Compound & Space group & Case & Method & Remark & Result \\
\hline
rutile tin(IV) oxide & P42/mnm, no. 136 & Al_{Sn}-F_{O}, charge +1, spin 1/2, about Cs symmetry, nucleus: Sn with 6 O at 2.02 to 2.24 Å, 2.24 Å from the atom with the most spin & r2SCAN on HSE06 geometries & - & spin density integrated over the atom's Voronoi cell -0.006 electrons \\
zinc-blende Si0.5Ge0.5 & - & Ag_{Si}, an ordered alloy, charge 0, spin 1/2, about Cs symmetry, nucleus: Si with 4 Ge at 2.38 to 2.40 Å, 4.67 Å from the atom with the most spin, mean of 2 alike & DD-PBE0 on HSE06 geometries & not the lowest state that a search found; not HSE06's ground state; may be spin-contaminated; sensitive to the k-mesh & spin density integrated over the atom's Voronoi cell 0.031 electrons \\
hexagonal La2O3 & P-3m1 & Hf on La's site next to Hf on La's site, charge +1, spin 1/2, about C1 symmetry, nucleus: Hf with 5 O at 2.02 to 2.12 Å, part of the defect and with the most spin & PBEsol on HSE06 geometries & this charge is never the stable one & spin density integrated over the atom's Voronoi cell 0.112 electrons \\
monoclinic ZrO2 & P21/c & F on O's site next to Y on Zr's site, charge -1, spin 1/2, on the O site with 3 Zr at a mean 2.09 Å, about C1 symmetry, nucleus: Y with 6 O at 2.16 to 2.34 Å and 1 F at 2.24 Å, part of the defect, 4.24 Å from the atom with the most spin & HSE06 & - & spin density integrated over the atom's Voronoi cell 0.000 electrons \\
cubic yttrium sesquioxide & Ia-3, no. 206 & Zr_{Y}-Zr_{Y}, charge -1, spin 1/2, on the Y site with 6 O at a mean 2.28 Å and the Y site with 6 O at a mean 2.28 Å, about C1 symmetry, nucleus: Zr with 6 O at 2.10 to 2.81 Å, part of the defect, 3.49 Å from the atom with the most spin & r2SCAN on HSE06 geometries & - & spin density integrated over the atom's Voronoi cell 0.006 electrons \\
alpha-quartz SiO2 & P3221 & Hf on Si's site next to Hf on Si's site, charge -1, spin 1/2, about C1 symmetry, nucleus: Si with 4 O at 1.58 to 1.63 Å, 5.15 Å from the atom with the most spin & DD-PBE0 on HSE06 geometries & - & spin density integrated over the atom's Voronoi cell 0.004 electrons \\
ordered Hf0.5Zr0.5O2 & Pc, no. 7 & S_{O}, polar orthorhombic phase, Hf and Zr in alternate (001) planes, charge +3, spin 1/2, on the O site with 2 Hf and 1 Zr at a mean 2.11 Å, about C1 symmetry, nucleus: Hf with 6 O at 1.97 to 2.31 Å and 1 S at 2.51 Å, 2.51 Å from the atom with the most spin & HSE06 & this charge is never the stable one & spin density integrated over the atom's Voronoi cell 0.090 electrons; integrated s spin density inside the atomic PAW sphere 0.002 electrons; net p-electron spin within the atom's projector augmented-wave sphere 0.007 electrons; atomic d spin population ρ_d (PAW sphere) 0.051 electrons \\
sinoite (disilicon dinitride oxide) & - & Mn_{Si}, charge -2, spin 5/2, about C1 symmetry, nucleus: Si with 1 O at 1.64 Å and 3 N at 1.64 to 1.75 Å, 3.21 Å from the atom with the most spin & PBEsol on HSE06 geometries & - & spin density integrated over the atom's Voronoi cell 0.017 electrons \\
hafnium(IV) silicate (HfSiO4) & I41/amd, no. 141 & Si_{Hf}-Y_{Hf}, charge -2, spin 1/2, about C1 symmetry, nucleus: Hf with 8 O at 2.03 to 2.31 Å, 3.45 Å from the atom with the most spin & HSE06 & - & spin density integrated over the atom's Voronoi cell 0.001 electrons; atomic d spin population ρ_d (PAW sphere) 0.001 electrons \\
4H-carborundum & - & Ir_{Si}, 4H polytype, charge -1, spin 1, on the hexagonal site of Si, about Cs symmetry, nucleus: Si with 4 C at 1.85 to 1.90 Å, 3.11 Å from the atom with the most spin, mean of 2 alike & DD-PBE0 on HSE06 geometries & the ground state is unsure & spin density integrated over the atom's Voronoi cell 0.042 electrons \\
diamond cubic Si & Fd-3m & In on Si's site next to Pt on Si's site, charge 0, spin 1/2, about Cs symmetry, nucleus: Si with 4 Si at 2.35 to 2.36 Å, 3.76 Å from the atom with the most spin, mean of 2 alike & DD-PBE0 on HSE06 geometries & - & spin density integrated over the atom's Voronoi cell 0.026 electrons \\
indium monophosphide (InP) & - & P_{In}-Si_{In}, charge +2, spin 1/2, about Cs symmetry, nucleus: P with 1 Si at 2.29 Å and 3 In at 2.62 Å, 3.78 Å from the atom with the most spin & r2SCAN on HSE06 geometries & - & spin density integrated over the atom's Voronoi cell 0.034 electrons \\
β-trisilicon tetranitride & P63/m, no. 176 & Hf_{Si}-Mg_{Si}, charge -1, spin 1/2, about Cs symmetry, nucleus: Si with 4 N at 1.64 to 1.77 Å, 3.43 Å from the atom with the most spin, mean of 2 alike & HSE06 & - & spin density integrated over the atom's Voronoi cell 0.000 electrons; net p-electron spin within the atom's projector augmented-wave sphere -0.001 electrons; atomic d spin population ρ_d (PAW sphere) 0.001 electrons \\
germanium (Ge) & - & substitutional vanadium dopant, at the measured lattice, charge -1, spin 1, about Td symmetry, nucleus: Ge with 3 Ge at 2.44 Å and 1 V at 2.47 Å, 2.47 Å from the atom with the most spin, mean of 4 alike & PBEsol on HSE06 geometries & - & spin density integrated over the atom's Voronoi cell -0.008 electrons \\
cubic diamond (carbon) & - & S_{C}-C_{i}, charge +1, spin 1/2, about C1 symmetry, nucleus: C with 4 C at 1.50 to 1.56 Å, 2.19 Å from the atom with the most spin & r2SCAN on HSE06 geometries & - & spin density integrated over the atom's Voronoi cell 0.034 electrons \\
ferroelectric orthorhombic hafnium(IV) oxide & - & Sc_{Hf}-Ta_{Hf}, charge -1, spin 1/2, about C1 symmetry, nucleus: Sc with 7 O at 2.12 to 2.34 Å, part of the defect, 3.67 Å from the atom with the most spin & HSE06 & the electron may be partly the host's own & spin density integrated over the atom's Voronoi cell 0.001 electrons; atomic d spin population ρ_d (PAW sphere) 0.001 electrons \\
theta-aluminum(III) oxide & C2/m, no. 12 & Hf_{Al}-Va_{Al}, charge -1, spin 1/2, on the Al site with 4 O at a mean 1.77 Å and the Al site with 6 O at a mean 1.93 Å, about Cs symmetry, nucleus: Hf with 6 O at 1.98 to 2.17 Å, part of the defect, 6.58 Å from the atom with the most spin & HSE06 & - & spin density integrated over the atom's Voronoi cell 0.000 electrons \\
gallium monoarsenide (GaAs) & - & Ga_{As}-Te_{As}, charge 0, spin 1/2, about Cs symmetry, nucleus: Ga with 3 As at 2.45 to 2.47 Å and 1 Ga at 2.56 Å, 2.56 Å from the atom with the most spin & HSE06 & - & spin density integrated over the atom's Voronoi cell 0.231 electrons; integrated s spin density inside the atomic PAW sphere 0.034 electrons; net p-electron spin within the atom's projector augmented-wave sphere 0.167 electrons; atomic d spin population ρ_d (PAW sphere) 0.012 electrons \\
tetragonal strontium titanium trioxide & I4/mcm, no. 140 & Ir_{Ti}, charge +2, spin 3/2, about C1 symmetry, nucleus: Ir with 6 O at 1.89 to 1.92 Å, part of the defect and with the most spin & HSE06 & some of the distortion may be the host's own & spin density integrated over the atom's Voronoi cell 1.606 electrons; integrated s spin density inside the atomic PAW sphere 0.089 electrons; net p-electron spin within the atom's projector augmented-wave sphere 0.009 electrons; atomic d spin population ρ_d (PAW sphere) 1.637 electrons; atomic f spin population ρ_f (PAW sphere) -0.002 electrons \\
indium gallium zinc oxide (InGaZnO4) & P2/m, no. 10 & Mn_{Ga}, Ga and Zn ordered in rows, charge -1, spin 5/2, about Cs symmetry, nucleus: Zn with 4 O at 1.93 to 2.01 Å, 3.33 Å from the atom with the most spin, mean of 2 alike & DD-PBE0 on HSE06 geometries & - & spin density integrated over the atom's Voronoi cell 0.004 electrons \\
β-gallium sesquioxide & - & Fe_{Ga}-Zn_{Ga}, charge +2, spin 3, on the Ga site with 4 O at a mean 1.84 Å and the Ga site with 6 O at a mean 2.00 Å, about C1 symmetry, nucleus: Fe with 6 O at 1.78 to 2.16 Å, part of the defect and with the most spin & DD-PBE0 on HSE06 geometries & the ground state is unsure & spin density integrated over the atom's Voronoi cell 3.629 electrons \\
h-boron nitride & P63/mmc, no. 194 & Si_{B}-Si_{B}, at the measured lattice, charge +1, spin 1/2, about C1 symmetry, nucleus: Si with 3 N at 1.69 to 1.71 Å, part of the defect and with the most spin & r2SCAN on HSE06 geometries & - & spin density integrated over the atom's Voronoi cell 0.596 electrons \\
ZrSiO4 & I41/amd & F on O's site next to a vacancy of O, charge -2, spin 1/2, about Cs symmetry, nucleus: F with 2 Zr at 2.08 to 2.26 Å, part of the defect, 4.32 Å from the atom with the most spin & r2SCAN on HSE06 geometries & - & spin density integrated over the atom's Voronoi cell -0.003 electrons \\
magnesium monoxide (MgO) & - & Ga_{Mg}-Sc_{Mg}, charge +1, spin 1/2, about C2v symmetry, nucleus: Sc with 6 O at 2.09 to 2.12 Å, part of the defect, 3.07 Å from the atom with the most spin & DD-PBE0 on HSE06 geometries & this charge is never the stable one & spin density integrated over the atom's Voronoi cell 0.001 electrons \\